Computed values

[r2SCAN meta-GGA] InZrS2 (space group R3m): D(E_F) = 0.49 per eV per atom
[r2SCAN meta-GGA] Li2SrHgF8 (space group P-1, No. 2): effective electron mass at 20° to the [10−1] direction = 7.8 m_0, effective electron mass along a direction 14° from [010] = 24 m_0